Calculated properties

Task: estimate the DFT-r2SCAN result for YbAcON (Pca21).
Answer: average Bader volume of Yb 17.3 Å^3, average Bader volume of Ac 26.4 Å^3, average Bader volume of O 17.0 Å^3 and average Bader volume of N 20.8 Å^3